When Ga₂SnTe (I4̄2d) is calculated with DFT-HSE06, the lattice thermal conductivity (LTC) along the highest-LTC direction, HSE06-BTE, 300 K is 8.69 W/m-K and the HSE06 isotope effect P = κ_pure/κ_nat − 1 on the lattice thermal conductivity at 300 K is 1.67 %.

When Al₅As₃Se₂S (Pmm2) (carriers: both) is calculated with a model fitted to full electron-phonon transport (PBEsol, on bands fitted to HSE06's, with spin-orbit coupling), the p-type PF_max (averaged over directions, model fitted to full electron-phonon matrix elements) is 7.8 μW/(cm K²).

We ran AMSET without the carriers' screening of phonons (r²SCAN's bands fitted to HSE06's, with spin-orbit coupling) on Ga4GeSb2Se (I-42m) and found that its n-type Seebeck coefficient S (10¹⁹ cm⁻³, 600 K, AMSET) is -203 uV/K and its polar optical phonon scattering rate of electrons in the pure crystal at 600 K is 15.6 per ps.

We ran r²SCAN+rVV10 on the YBiTe (101) surface (Pnma) and found that its surface energy σ is 0.79 J m⁻².